First-principles data

Crystal & Space group & System & Theory & Remark & Ideal tensile strength σ_ideal at the first Cauchy stress maximum [GPa] & ε_eng at peak tensile stress [%] \\
\hline
cubic Ru & Fm-3m & uniaxial tension along [100] superimposed on a constant hydrostatic pressure of 8 GPa, other stress components relaxed, stress and strain relative to the hydrostatic state & RPBE & not checked against measurements; in r2SCAN an instability sets in before the peak & 49.2 & 22.5 \\